Compound, Space group, Case, Functional, Remark, Result
Zr2TaCo2Si3, No. 36, -, PET-OMat-S (machine-learned potential), without LO-TO splitting, highest-frequency Γ mode without LO–TO splitting 429 cm^-1
Mg3FeB8, Cmmm, +1% biaxial strain in the (001) plane, r2SCAN meta-GGA, -, net magnetic moment μ 0.25 μ_B/atom